crystal	symmetry	theory	remark	computed VBM–CBM gap [eV]	experiment
zinc-blende InP	F-43m	HSE06 hybrid DFT	-	1.35	band gap = 1.3 eV (300 K)
Cu2HgGeSe2S2	C2, No. 5	r2SCAN meta-GGA	-	0.00	-
CaCdTi2O6	R3, No. 146	G0W0 with spin-orbit coupling	-	5.33	-
FeSbTe	P2_1/c, No. 14	r2SCAN+rVV10	-	0.47	-
K2ZnGeO4	Pca2_1, No. 29	an optimally tuned hybrid with spin-orbit coupling	-	6.25	-
Cd2ZnTe3	Cc, No. 9	DD-RSH-CAM with spin-orbit coupling	-	1.89	-
half-Heusler ZrPtSn	-	HSE06 hybrid DFT	-	1.32	-
alpha-gallium germanium telluride	-	HSE06 hybrid DFT	-	0.90	-
orthorhombic BiSbSe3	Pnma	HSE06 hybrid DFT	-	1.39	-
CsGaP	C2/m, No. 12	HSEsol	-	0.92	-
BaHf4S8	R-3m, No. 166	HSE06 hybrid DFT	-	0.00	-
Ca7Ti8GeTe8O48	P312, No. 149	HSEsol	-	3.11	-
TiGa31Sb24As8	P1, No. 1	r2SCAN+rVV10	-	0.53	-
Au3Al	Pm-3m, No. 221	r2SCAN meta-GGA	-	0.00	-
Sr5Au2O8	I4/mmm, No. 139	HSE06 hybrid DFT	-	2.98	-
HfZr2SnO8	P2, No. 3	HSE06 hybrid DFT	-	5.27	-
Zn16Se15Br	Cm, No. 8	r2SCANh	-	0.00	-
Nd2Ta2O7Cl2	C2/m, No. 12	HSE06 hybrid DFT	4f levels left out	4.68	-
BaSr3O4	Pm-3m, No. 221	PBE0	-	4.65	-
CuGeAsSe	Pca2_1, No. 29	r2SCANh	-	0.69	-
NaLuS2 (sodium lutetium sulfide)	R-3m, No. 166	an optimally tuned hybrid with spin-orbit coupling	-	4.00	-
BiSb3S6	Pmc2_1, No. 26	HSE06 hybrid DFT	-	1.77	-
ZnAlAsSe	Pmn2_1, No. 31	DD-r2SCANH with spin-orbit coupling	-	2.78	-
Mg2Sn2(TeO4)(SO4)5	P1, No. 1	r2SCANh	-	4.31	-
CuZn3InS5	P1	DD-r2SCANH with spin-orbit coupling	-	2.47	-
FeCo4Al3	Im-3m, No. 229	r2SCAN meta-GGA	-	0.00	-
Tb3GaO6	Cmc21	DD-r2SCANH	4f levels left out	6.47	-
Ra2Pb(AsO4)2	R-3m, No. 166	HSE06 with spin-orbit coupling	-	4.86	-
Hf3ZrO8	P-1, No. 2	HSE06 hybrid DFT	-	5.51	-
Ba3In2O5Cl2	I4/mmm	HSE06 hybrid DFT	-	2.93	-
Zn2SiS4	I-4, No. 82	r2SCAN meta-GGA	-	3.20	-
MoAl31Bi16P16	C2, No. 5	HSE06 hybrid DFT	-	0.91	-